Crystal  Space group  Theory  450 nm reflectance [%]  550 nm reflectance [%]  633 nm reflectance [%]  650 nm reflectance [%]
YVMnGe2  I-4m2  r2SCAN  44  50  47  48